cyclo[CH2CH2CH2CHCHCH] adsorbed on Mo/Si-terminated tetragonal MoSi2(110) by RPBE//rev-vdW-DF2 (remark: the same calculation in rev-vdW-DF2 missed its lab check) -> formation energy (against CH4(g) and H2(g)) 6.71 eV